Simulation summary

| Formula | Symmetry | System | Functional | Remark | Result | lab value |
|---|---|---|---|---|---|---|
| KAuC₂ | P4₂/mmc | - | HSE | doubtful | orientationally averaged effective hole mass (harmonic average) 0.756 m_0 | - |
| Zn2SiO5 | Cm | Al substituting for Zn, 1 in 8 | PBEsol+U | - | net spin magnetic moment per cell 1 μ_B; maximum site-projected spin moment 0.643 μ_B | - |
| CaPtGe | P2₁3 | (0 0 1) surface plane, film thickness 12.9 Å | MS-PBEl | - | work function Φ 3.70 eV | - |
| Au₂Cu₃InSn₆ | P3̄m1 | (101̄0) surface plane, film thickness 3.7 Å | r²SCAN | - | computed E_g 0.00 eV | - |
| Hf₅TiC₆ | P3̄m1 | neutral C vacancy (VC) (site 2 of 3), 36-atom simulation cell, with respect to the elemental phases | r2SCAN+SOC | doubtful: it includes the strain energy of another functional's geometry | defect formation enthalpy ΔH_f 0.93 eV | - |
| ordered Zr₀.₇₅Ti₀.₂₅N | I4/mmm | (1 0 0) surface plane, film thickness 4.5 Å | HSE | doubtful: it includes the strain energy of another functional's geometry | surface energy σ 1.52 J/m2 | - |
| Pd₂Cu₃ | C2/m | neutral Cu vacancy (VCu) (site 1 of 2), Cu-rich case, periodic cell with 30 atoms | r²SCAN | - | defect formation enthalpy ΔH_f 1.20 eV | - |
| SrMgGe | Pnma | (1 0 0) surface plane, film thickness 7.8 Å | HSE | - | computed E_g 0.23 eV | - |
| PrPdGa | Pnma | - | HSE | - | net spin moment 0.72 Bohr magnetons per atom | - |
| V₂TiO₅ | Cmcm | (0 0 1) surface plane, film thickness 14.6 Å | HSE | - | mean nearest-neighbor separation 1.893 Å; film thickness (nucleus to nucleus) 12.89 Å; minimum interatomic distance 1.765 Å | - |
| Sn₂Sb₂Te₅ | P3̄m1 | substitutional Bi impurity at the Sb site (BiSb), on 1 of 8 sublattice sites | HSE | - | computed largest energy gap near the Fermi level 0.557 eV; computed electronic gap between occupied and empty levels 0.557 eV | - |
| Mg₃Zn₂Sn | P4/mmm | - | LDA | - | density of states N(E) averaged over approximately E_F ± 0.2 eV 0.380 states/eV per atom | - |
| Hf₅Ge₃ | P6₃/mcm | substitutional Sb impurity at the Ge site (SbGe), on 1 of 12 sublattice sites | HSE | - | substitutional energy 0.68 eV | - |
| HfFe4Ge6 | I-42m | - | GGA-PBEsol | - | bulk modulus 169 GPa | - |
| SrY₄Se₅ | R3̄m | - | HSE12 | - | density of states N(E) averaged over approximately E_F ± 0.4 eV 0.315 states/eV per atom | - |
| Fe₅Ni | C2/m | (0 1 0) surface plane, film thickness 14.6 Å | HSE03 | not the ground state; doubtful: it includes the strain energy of another functional's geometry | surface energy σ 0.48 J/m2 | - |
| Ca₃Cu₂Mn₂Sb₄ | P3̄m1 | neutral Sb vacancy (VSb) (3-fold site), 33-atom simulation cell, with respect to the elemental phases | MACE-MPA-0 (machine-learned potential) | - | defect formation enthalpy ΔH_f 3.20 eV | - |
| Y₃Zn₂Al₇ | R3̄m | - | r²SCAN | doubtful | density of states N(E) averaged over approximately E_F ± 0.4 eV 0.313 states/eV per atom | - |
| chalcopyrite AgAlSe₂ | - | substitutional Co impurity at the Al site (CoAl), on 1 of 8 sublattice sites | r²SCAN | - | cell parameter a 5.986 Å; ⟨d⟩ from the doped site to its 4 NNs 2.362 Å; atomic volume change ΔΩ/Ω_0 -0.538 % | - |
| Ni₇Zn₃ | C2/m | - | r²SCAN | - | net spin moment 0.25 Bohr magnetons per atom | - |
| Ni₃Cu₂Al | P3̄m1 | (0001) surface plane, film thickness 6.2 Å | BEEF-vdW | doubtful | density of states N(E) averaged over approximately E_F ± 0.2 eV 1.103 states/eV per atom | - |
| LaZn₂GeN | Cmcm | - | AM05 | - | density of states N(E) averaged over approximately E_F ± 0.4 eV 0.154 states/eV per atom | - |
| Fe5Sn | P-3m1 | (10-10) surface, 7.1 Å film | HSE | doubtful: it includes the strain energy of another functional's geometry | surface energy σ 1.88 J/m2 | - |
| Y₂PdGe | Amm2 | (0 1 0) surface plane, film thickness 3.9 Å | GGA-PBEsol | - | surface energy σ 1.37 J/m2 | - |
| Zr₂Rh₂Ag | P4/mbm | (1 0 0) surface plane, film thickness 7.5 Å | SCAN+rVV10 | doubtful | density of states N(E) averaged over approximately E_F ± 0.2 eV 0.852 states/eV per atom | - |
| CaTi2Ir3 | P4/mmm | neutral Ca interstitial, 54-atom cell, from the pure elements | r2SCAN+SOC | doubtful: it includes the strain energy of another functional's geometry | defect formation enthalpy ΔH_f 5.77 eV | - |
| UB2O6 | - | sheet | r²SCAN | - | E_vac − E_CBM 5.38 eV | - |
| LiTlCl₄ | C2/m | 2D form, 3 monolayers | rVV10 | - | E_vac − E_CBM 6.28 eV | - |
| SrAsH | P21/m | Se substituting for As, 1 in 16 | GGA-PBEsol | doubtful | substitutional energy -0.48 eV | - |
| SiO₂ | C2/m | substitutional Fe impurity at the Si site (FeSi) (site 1 of 3), on 1 of 12 sublattice sites | BEEF-vdW | doubtful | computed largest energy gap near the Fermi level 2.006 eV | undoped SiO2 (amorphous, fused silica): band gap 9.0 eV (298 K) |
| tetragonal BaO₂ | I4/mmm | substitutional Hf impurity at the Ba site (HfBa), on 1 of 16 sublattice sites | r²SCAN | doubtful: the cells may differ in a second way, such as a distortion that only some of them made, so their differences needn't come from the stated change | ⟨d⟩ from the doped site to its 10 NNs 2.527 Å | - |
| BaCaMgZn | F4̄3m | neutral Ca-on-Mg antisite defect (CaMg), calculated in a cell of 32 atoms | HISS | - | density of states N(E) averaged over approximately E_F ± 0.4 eV 0.742 states/eV per atom | - |